formula; system; method; remark; result
amorphous 1:3:6 indium-gallium-zinc oxide; "Ga atom (bonded to 4 O; 3.65 Å from the defect) at an O vacancy (charge +2; the missing O was bonded to 1 Ga and 3 Zn; nearest metals Zn at 2.2 Å, Ga at 2.5 Å, Zn at 2.6 Å, Zn at 2.7 Å and Zn at 3.4 Å)"; r2SCAN meta-GGA; "not checked against measurements; a learned potential made the glass; without the cell's charged background, about 0.2 eV higher per unit of positive charge; with the core hole its sign may differ"; "initial-state ΔBE(Ga 1s) vs. the Ga mean in the defect-free film 0.05 eV; defect-induced initial-state shift in the Ga 1s binding energy of the same atom -0.11 eV"
amorphous InGaZnO4 of low density (5.53 g/cm³); "Ga atom (bonded to 4 O; 2.50 Å from the defect) at interstitial H (charge -1; as a hydroxyl; nearest metals In at 2.5 Å, Ga at 2.5 Å, Ga at 2.6 Å, Zn at 2.6 Å and In at 3.1 Å)"; r2SCAN meta-GGA; "not checked against measurements; a learned potential made the glass; metals trap two of the electrons, and in HSE06 such forms are almost never as stable as charge +1; includes a lasting rearrangement of the glass; without the cell's charged background, about 0.2 eV higher per unit of positive charge; with the core hole its sign may differ"; "initial-state ΔBE(Ga 1s) vs. the Ga mean in the defect-free film 0.22 eV; defect-induced initial-state shift in the Ga 1s binding energy of the same atom 0.52 eV"
amorphous 1:2:1 indium-gallium-zinc oxide; "Ga atom (bonded to 5 O; to 4 O without the defect; 3.95 Å from the defect) at interstitial H (charge -1; as a hydroxyl; nearest metals Ga at 2.3 Å, In at 2.4 Å, Ga at 2.6 Å, Zn at 2.6 Å and In at 2.6 Å)"; r2SCAN meta-GGA; "not checked against measurements; a learned potential made the glass; metals trap two of the electrons, and in HSE06 such forms are almost never as stable as charge +1; includes a lasting rearrangement of the glass; without the cell's charged background, about 0.2 eV higher per unit of positive charge; with the core hole its sign may differ"; "initial-state ΔBE(Ga 1s) vs. the Ga mean in the defect-free film -0.36 eV; defect-induced initial-state shift in the Ga 1s binding energy of the same atom -0.67 eV"
amorphous 1:4:1 indium-gallium-zinc oxide; "Ga atom (bonded to 5 O; to 6 O without the defect; 3.98 Å from the defect) at an O vacancy holding two H (charge 0; as two H on metals; the missing O was bonded to 3 Ga; nearest metals Ga at 1.8 Å, Ga at 2.0 Å, Ga at 2.4 Å, Ga at 2.8 Å and Zn at 3.2 Å)"; r2SCAN meta-GGA; "not checked against measurements; a learned potential made the glass; with the core hole its sign may differ"; "initial-state ΔBE(Ga 1s) vs. the Ga mean in the defect-free film 0.12 eV; defect-induced initial-state shift in the Ga 1s binding energy of the same atom -0.01 eV"
amorphous 2:2:1 indium-gallium-zinc oxide; "Ga atom (bonded to 4 O; 3.11 Å from the defect) at interstitial H (charge -1; as a hydroxyl; nearest metals In at 2.6 Å, In at 2.8 Å, In at 2.9 Å, Ga at 3.0 Å and In at 3.1 Å)"; r2SCAN meta-GGA; "not checked against measurements; a learned potential made the glass; the structure isn't a minimum in HSE06; metals trap two of the electrons, and in HSE06 such forms are almost never as stable as charge +1; includes a lasting rearrangement of the glass; without the cell's charged background, about 0.2 eV higher per unit of positive charge; with the core hole its sign may differ"; "initial-state ΔBE(Ga 1s) vs. the Ga mean in the defect-free film -0.24 eV; defect-induced initial-state shift in the Ga 1s binding energy of the same atom -0.01 eV"
amorphous In-Ga oxide (In:Ga = 1:5); "Ga atom (bonded to 4 O; 3.16 Å from the defect) at an O vacancy (charge +2; the missing O was bonded to 3 Ga; nearest metals Ga at 1.7 Å, Ga at 2.1 Å, Ga at 2.2 Å, Ga at 2.4 Å and Ga at 3.2 Å)"; r2SCAN meta-GGA; "not checked against measurements; a learned potential made the glass; without the cell's charged background, about 0.2 eV higher per unit of positive charge; with the core hole its sign may differ"; "initial-state ΔBE(Ga 1s) vs. the Ga mean in the defect-free film 0.64 eV; defect-induced initial-state shift in the Ga 1s binding energy of the same atom 0.77 eV"
amorphous In-Ga-Zn oxide (In:Ga:Zn = 1:3:2); "Ga atom (bonded to 5 O and 1 H; to 4 O without the defect; 1.55 Å from the defect) at an O vacancy holding one H (charge -1; as H on metal; the missing O was bonded to 1 In, 1 Ga and 2 Zn; nearest metals Ga at 1.5 Å, Zn at 1.9 Å, Zn at 2.6 Å, In at 2.7 Å and Ga at 3.6 Å)"; r2SCAN meta-GGA; "not checked against measurements; a learned potential made the glass; it may ionize in a larger cell; metals trap two of the electrons, and in HSE06 such forms are almost never as stable as charge +1; without the cell's charged background, about 0.2 eV higher per unit of positive charge; with the core hole its sign may differ"; "initial-state ΔBE(Ga 1s) vs. the Ga mean in the defect-free film -0.33 eV; defect-induced initial-state shift in the Ga 1s binding energy of the same atom -0.36 eV"
amorphous Ga-Zn oxide (Ga:Zn = 5:1); "Ga atom (bonded to 4 O; 3.04 Å from the defect) at an O vacancy holding one H (charge +1; as H on metal; the missing O was bonded to 3 Ga; nearest metals Ga at 1.7 Å, Ga at 1.8 Å, Ga at 2.2 Å, Ga at 3.5 Å and Ga at 3.5 Å)"; r2SCAN meta-GGA; "not checked against measurements; a learned potential made the glass; without the cell's charged background, about 0.2 eV higher per unit of positive charge; with the core hole its sign may differ"; "initial-state ΔBE(Ga 1s) vs. the Ga mean in the defect-free film -0.63 eV; defect-induced initial-state shift in the Ga 1s binding energy of the same atom 0.32 eV"
amorphous indium-gallium oxide (3:1 In:Ga); "Ga atom (bonded to 4 O; 2.77 Å from the defect) at an O vacancy holding two H (charge 0; as two H on metals; the missing O was bonded to 1 In and 2 Ga; nearest metals Ga at 1.9 Å, Ga at 2.0 Å, In at 2.3 Å, In at 3.2 Å and Ga at 3.2 Å)"; r2SCAN meta-GGA; "not checked against measurements; a learned potential made the glass; with the core hole its sign may differ"; "initial-state ΔBE(Ga 1s) vs. the Ga mean in the defect-free film -0.21 eV; defect-induced initial-state shift in the Ga 1s binding energy of the same atom 0.00 eV"
amorphous Ga2O3; "Ga atom (bonded to 4 O; 3.67 Å from the defect) at an O vacancy holding one H (charge -1; as H on metal; the missing O was bonded to 4 Ga; nearest metals Ga at 1.2 Å, Ga at 1.5 Å, Ga at 3.2 Å, Ga at 3.4 Å and Ga at 3.4 Å)"; r2SCAN meta-GGA; "not checked against measurements; a learned potential made the glass; metals trap two of the electrons, and in HSE06 such forms are almost never as stable as charge +1; without the cell's charged background, about 0.2 eV higher per unit of positive charge; with the core hole its sign may differ"; "initial-state ΔBE(Ga 1s) vs. the Ga mean in the defect-free film -0.22 eV; defect-induced initial-state shift in the Ga 1s binding energy of the same atom -0.04 eV"
amorphous In-Ga-Zn oxide (In:Ga:Zn = 3:1:2); "Ga atom (neighbours O at 1.82, 1.83, 1.86 and 1.90 Å; nearest metal Ga at 3.13 Å), defect-free, quenched sample 3"; r2SCAN meta-GGA; "not checked against measurements; a learned potential made the glass"; initial-state ΔBE(Ga 1s) vs. the Ga mean in the defect-free film 0.17 eV
amorphous 2:3:1 indium-gallium-zinc oxide; "Ga atom (bonded to 5 O; 3.81 Å from the defect) at interstitial H (charge +1; as a hydroxyl; nearest metals Ga at 2.4 Å, Ga at 2.7 Å, In at 2.7 Å, Zn at 2.8 Å and Ga at 2.9 Å)"; r2SCAN meta-GGA; "not checked against measurements; a learned potential made the glass; without the cell's charged background, about 0.2 eV higher per unit of positive charge; with the core hole its sign may differ"; "initial-state ΔBE(Ga 1s) vs. the Ga mean in the defect-free film -0.46 eV; defect-induced initial-state shift in the Ga 1s binding energy of the same atom 0.05 eV"
amorphous indium-gallium oxide (1:1 In:Ga); "Ga atom (bonded to 4 O; 3.66 Å from the defect) at an O vacancy holding two H (charge 0; as two H on metals; the missing O was bonded to 1 In and 2 Ga; nearest metals Ga at 1.9 Å, Ga at 2.0 Å, In at 2.2 Å, In at 3.2 Å and Ga at 3.2 Å)"; r2SCAN meta-GGA; "not checked against measurements; a learned potential made the glass; with the core hole its sign may differ"; "initial-state ΔBE(Ga 1s) vs. the Ga mean in the defect-free film 0.46 eV; defect-induced initial-state shift in the Ga 1s binding energy of the same atom -0.01 eV"
amorphous Ga-Zn oxide (Ga:Zn = 1:1); "Ga atom (neighbours O at 1.80, 1.83, 1.85 and 1.86 Å; nearest metal Zn at 2.89 Å), defect-free, quenched sample 1"; r2SCAN meta-GGA; "not checked against measurements; a learned potential made the glass"; initial-state ΔBE(Ga 1s) vs. the Ga mean in the defect-free film -0.39 eV
amorphous In-Ga-Zn oxide (In:Ga:Zn = 2:1:1); "Ga atom (neighbours O at 1.79, 1.83, 1.85 and 1.89 Å; nearest metal Zn at 3.06 Å), defect-free, quenched sample 5"; r2SCAN meta-GGA; "not checked against measurements; a learned potential made the glass"; initial-state ΔBE(Ga 1s) vs. the Ga mean in the defect-free film -0.30 eV
amorphous In-Ga-Zn oxide (In:Ga:Zn = 2:1:3); "Ga atom (neighbours O at 1.82, 1.85 and 1.87 Å; H at 1.59 Å; nearest metal Zn at 3.03 Å; 1.59 Å from the defect) at an O vacancy holding one H (charge -1; as H on metal; the missing O was bonded to 1 In, 1 Ga and 2 Zn; nearest metals In at 1.9 Å, Ga at 1.9 Å, Zn at 2.4 Å, Zn at 2.4 Å and Zn at 3.4 Å)"; r2SCAN meta-GGA; "not checked against measurements; a learned potential made the glass; it may ionize in a larger cell; metals trap two of the electrons, and in HSE06 such forms are almost never as stable as charge +1; without the cell's charged background, about 0.2 eV higher per unit of positive charge; with the core hole its sign may differ"; "initial-state ΔBE(Ga 1s) vs. the Ga mean in the defect-free film 0.38 eV; defect-induced initial-state shift in the Ga 1s binding energy of the same atom 0.30 eV"